[r2SCAN+rVV10] amorphous Si0.66Al0.22B0.12O1.377N0.302 (remark: a learned potential made the glass): mass per unit volume = 2.497 g cm⁻³, Young's modulus = 99.5 GPa, average cation coordination = 3.89, bond length (mean) = 1.656 angstrom, formation energy E_f = -2.54 eV per atom
[r2SCAN+rVV10] amorphous Si0.66Mg0.19Zr0.15O1.503N0.205 (remark: a learned potential made the glass): mass per unit volume = 3.049 g cm⁻³, Young's modulus = 99.2 GPa, average cation coordination = 4.42, bond length (mean) = 1.819 angstrom, formation energy E_f = -2.80 eV per atom
[r2SCAN+rVV10] amorphous 76.7HfO2·19.7SiO2·3.6Al2O3 (remark: a learned potential made the glass): mass per unit volume = 7.466 g cm⁻³, Young's modulus = 120 GPa, average cation coordination = 5.67, bond length (mean) = 2.020 angstrom, formation energy E_f = -3.52 eV per atom
[r2SCAN] amorphous Ni65P17N18 (remark: a learned potential made the glass): mass per unit volume = 7.054 g cm⁻³, average CN = 9.58, bond length (mean) = 2.370 angstrom, formation energy E_f = -0.101 eV per atom
[r2SCAN+rVV10] amorphous 75HfO2·16TiO2·9SrO (remark: a learned potential made the glass): mass per unit volume = 8.168 g cm⁻³, Young's modulus = 131 GPa, average cation coordination = 6.33, bond length (mean) = 2.132 angstrom, formation energy E_f = -3.64 eV per atom
[r2SCAN] amorphous Fe59B21P20 (remark: a learned potential made the glass): mass per unit volume = 6.603 g cm⁻³, average CN = 11.0, bond length (mean) = 2.414 angstrom, formation energy E_f = -0.0878 eV per atom
[r2SCAN+rVV10] amorphous 40.5SnO2·36.8ZnO·14.1Al2O3·8.6Ga2O3 (remark: a learned potential made the glass): mass per unit volume = 5.354 g cm⁻³, Young's modulus = 118 GPa, average cation coordination = 4.88, bond length (mean) = 1.968 angstrom, formation energy E_f = -2.07 eV per atom
[r2SCAN+rVV10] amorphous Ge33Si8Se29S30 (remark: a learned potential made the glass): mass per unit volume = 3.665 g cm⁻³, Young's modulus = 22.9 GPa, average CN = 2.78, bond length (mean) = 2.335 angstrom, formation energy E_f = -0.276 eV per atom
[r2SCAN+rVV10] amorphous Ge44Te22Se34 (remark: a learned potential made the glass): mass per unit volume = 4.976 g cm⁻³, Young's modulus = 26.1 GPa, average CN = 2.86, bond length (mean) = 2.539 angstrom, formation energy E_f = -0.0727 eV per atom
[r2SCAN+rVV10] amorphous Si42Sb5Te45S8 (remark: a learned potential made the glass): mass per unit volume = 4.088 g cm⁻³, Young's modulus = 27.1 GPa, average CN = 2.90, bond length (mean) = 2.481 angstrom, formation energy E_f = -0.0232 eV per atom
[r2SCAN+rVV10] amorphous 48.1Bi2O3·51.9WO3 (remark: a learned potential made the glass): mass per unit volume = 7.457 g cm⁻³, Young's modulus = 38.1 GPa, average cation coordination = 5.47, bond length (mean) = 2.169 angstrom, formation energy E_f = -1.79 eV per atom
[r2SCAN+rVV10] amorphous Al0.67La0.33O0.704N0.531 (remark: a learned potential made the glass): mass per unit volume = 4.474 g cm⁻³, Young's modulus = 119 GPa, average cation coordination = 4.80, bond length (mean) = 2.139 angstrom, formation energy E_f = -2.49 eV per atom